Calculated properties

crystal	space group	system	functional	lowest optical-branch frequency at the BZ center (negative for an imaginary mode) [cm⁻¹]
C28H20N2O4	C2/c, No. 15	at 1.5 GPa	r2SCAN+D3(BJ)	38.73
Pb2ZrO6	P-3m1, No. 164	-	PBEsol	78.56
ordered Cd0.5Hg0.25Zn0.25Te	Cm, No. 8	-	PET-MAD-S 1.6 (machine-learned potential)	22.41
ordered Ni3Sn0.25Si0.75	P4/mmm, No. 123	-	PBEsol	84.58
ScMg3AlO6	R3m, No. 160	-	rigid-ion Morse (force field)	70.34
C6H16ClN	P31c, No. 159	at 1 GPa	CHGNet 0.3.0+D3(BJ) (machine-learned potential)	29.63
CuBiO2	P21/m, No. 11	-	PBEsol	65.29
Ti2SiBiTe2	P-4m2, No. 115	-	rVV10	60.42
CaAu5Si2	Immm, No. 71	-	HSE06	25.03
InB3AsSb3	Pmm2, No. 25	-	PET-MAD-S 1.6 (machine-learned potential)	36.69
NbW2MoS8	Pmm2, No. 25	-	GFN1-xTB (tight binding)	19.75
LiAgBa2Te2F2	P-4m2	-	PBEsol	52.54
ordered Hg0.25Zn0.75S	P3m1, No. 156	under biaxial strain of -2% in the (0001) plane	r2SCAN	27.13
MgPt2	Pnma, No. 62	-	PBEsol	62.96
K6H2ClF3	Cm, No. 8	-	SevenNet-0 (machine-learned potential)	48.83
Au2Cu2O3	I41/amd, No. 141	-	MACE-MPA-0 (machine-learned potential)	41.76